monoclinic SnHf4O9 (C2) by r2SCAN → mean distance from the Hf site to its first shell of neighbours 2.028 Å
LiFeHf2O6 (R3), on the lattice of LiFeTi2O6 by HSE06 (remark: doubtful: the result may have an error that comes from the set-up or the analysis) → mean distance from the Hf site to its first shell of neighbours 2.020 Å